First-principles data

reaction MoCp(CO)2(NO)(g) + 4 O2(g) → Mo(s) + 4 CO2(g) + 3 CO(g) + 5/2 H2(g) + 1/2 N2(g) by CCSD(T) with measured sublimation enthalpies => reaction enthalpy at 298 K -17.46 eV
the reaction Ni(tmeda)Cl2(g) + 6 SiH3Cl(g) → NiSi2(s) + tmeda(g) + 4 SiH2Cl2(g) + 5 H2(g), tmeda: tetramethylethylenediamine by CCSD(T) with measured sublimation enthalpies and rev-vdW-DF2's formation energy of the solid => reaction enthalpy at 298 K -1.94 eV
the reaction Ru(CH2CHCHCH2)(PhEt)(g) + 4 CH3OH(g) → Ru(s) + 6 C2H4(g) + 4 HCHO(g), PhEt: ethylbenzene by ωB97M(2) with measured sublimation enthalpies (remark: the same calculation in ωB97M-V missed its lab check) => reaction enthalpy at 298 K 5.62 eV
the reaction RhF6(g) + 7 AlI3(g) → RhAl(s) + 6 AlFI2(g) + 9/2 I2(g) by CCSD(T) with measured sublimation enthalpies and rev-vdW-DF2's formation energy of the solid => reaction enthalpy at 298 K -11.13 eV
reaction MoCl$_5$(g) + 9/2 SiH$_3$N(CH$_3$)$_2$(g) → MoSi$_2$(s) + 9/2 CH$_3$NCH$_2$(g) + 5/2 SiCl$_2$(g) + 9 H$_2$(g) by ωB97M-V with measured sublimation enthalpies and rev-vdW-DF2's formation energy of the solid (remark: this method missed its lab check) => reaction enthalpy at 298 K 3.21 eV
net deposition reaction WO$_2$Cl$_2$ (g) + 12 SiHCl$_3$ (g) -> WSi$_2$ (s) + 8 SiCl$_4$ (g) + 2 SiCl$_3$OH (g) + 5 H$_2$ (g) by CCSD(T) with measured sublimation enthalpies and rev-vdW-DF2's formation energy of the solid => reaction enthalpy at 298 K -4.23 eV
reaction Ti(N(CH3)2)4(g) → Ti(s) + 4 HCN(g) + 2 H2(g) + 4 CH4(g) by ωB97M(2) with measured sublimation enthalpies (remark: the same calculation in ωB97M-V missed its lab check) => reaction enthalpy at 298 K 4.80 eV
reaction Ni(iPr-dad)2(g) + 3/4 [AlH(CH3)2]2(g) → NiAl(s) + 1/2 Al(CH3)3(g) + 4 CH3CH(CH3)NCH2(g) + 1/2 CH3CCH(g), iPr-dad: 1,4-diisopropyl-1,4-diazabutadiene by ωB97M(2) with measured sublimation enthalpies and rev-vdW-DF2's formation energy of the solid (remark: the same calculation in ωB97M-V missed its lab check) => reaction enthalpy at 298 K 1.21 eV
reaction Co(acac)3(g) + 2 SiH4(g) → CoSi2(s) + 3 CH3CCH(g) + 6 CO(g) + 17/2 H2(g), acac: acetylacetonate by ωB97M-V with measured sublimation enthalpies and rev-vdW-DF2's formation energy of the solid (remark: this method missed its lab check) => reaction enthalpy at 298 K 9.43 eV
reaction Ru(Me-amd)2(CO)2(g) + 6 AlH3(N(CH3)3)(g) → RuAl6(s) + 6 N(CH3)3(g) + 4 HCN(g) + 2 CO(g) + 8 H2(g) + 4 CH4(g), Me-amd: N,N'-dimethylacetamidinate by ωB97M(2) with measured sublimation enthalpies and rev-vdW-DF2's formation energy of the solid (remark: the same calculation in ωB97M-V missed its lab check) => reaction enthalpy at 298 K 2.00 eV
reaction 3/2 [Cu(Me-amd)]2(g) + 4 Al(CH3)3(g) → Cu3Al(s) + 3 Al(Me-amd)(CH3)2(g) + 6 CH3(g), Me-amd: N,N'-dimethylacetamidinate by CCSD(T) with measured sublimation enthalpies and rev-vdW-DF2's formation energy of the solid => reaction enthalpy at 298 K 4.52 eV
reaction WO2Cl2(g) + 2/3 NH3(g) → W(s) + 1/3 N2(g) + O2(g) + 2 HCl(g) by ωB97M-V with measured sublimation enthalpies (remark: this method missed its lab check) => reaction enthalpy at 298 K 5.10 eV
the reaction Co(acac)2(g) + 9/5 SiH4(g) → Co(s) + 9/5 SiH3OC(CH3)(CHC(CH3)(O))(g) + 1/5 CO2(g) + 4/5 CH4(g), acac: acetylacetonate by ωB97M-V with measured sublimation enthalpies (remark: this method missed its lab check) => reaction enthalpy at 298 K -1.46 eV
reaction Cu(P(CH3)3)(acac)(g) + 3 Al(C2H5)3(g) → CuAl2(s) + Al(C2H5)2(acac)(g) + P(CH3)3(g) + 7/2 C2H4(g) + 7/2 C2H6(g), acac: acetylacetonate by ωB97M-V with measured sublimation enthalpies and rev-vdW-DF2's formation energy of the solid (remark: this method missed its lab check) => reaction enthalpy at 298 K -2.23 eV
reaction Cu(hfac)(cod)(g) + 2 Al(C2H5)3(g) → CuAl(s) + Al(C2H5)2(hfac)(g) + cod(g) + 2 C2H4(g) + 2 C2H6(g), cod: 1,5-cyclooctadiene, hfac: hexafluoroacetylacetonate by ωB97M(2) with measured sublimation enthalpies and rev-vdW-DF2's formation energy of the solid (remark: the same calculation in ωB97M-V missed its lab check) => reaction enthalpy at 298 K -1.76 eV
reaction Cu(hfac)(vtms)(g) + 1/2 AlH3(N(CH3)3)(g) → Cu(s) + 1/2 AlH2(hfac)(g) + 1/2 Hhfac(g) + vtms(g) + 1/2 N(CH3)3(g), Hhfac: hexafluoroacetylacetone (enol), hfac: hexafluoroacetylacetonate, vtms: vinyltrimethylsilane, SiC5H12 by ωB97M(2) with measured sublimation enthalpies (remark: the same calculation in ωB97M-V missed its lab check) => reaction enthalpy at 298 K -0.11 eV
overall reaction Ni(CH$_2$CHCH$_2$)$_2$ (g) + 7H$_2$ (g) → Ni (s) + 6CH$_4$ (g) by ωB97M(2) with measured sublimation enthalpies (remark: the same calculation in ωB97M-V missed its lab check) => reaction enthalpy at 298 K -5.78 eV
the reaction Rh(MeCp)(chd)(g) + 63/2 H2O2(g) → Rh(s) + 12 CO2(g) + 39 H2O(g), chd: 1,3-cyclohexadiene by ωB97M-V with measured sublimation enthalpies (remark: this method missed its lab check) => reaction enthalpy at 298 K -103.43 eV